Sr2HfRuO6 [P4/mmm] by DFT-PBE -> magnetic moment 0.20 μB per atom
tetragonal Ag<sub>2</sub>PrSi<sub>2</sub> [I4/mmm] by DFT-PBEsol -> magnetic moment 0.43 μB per atom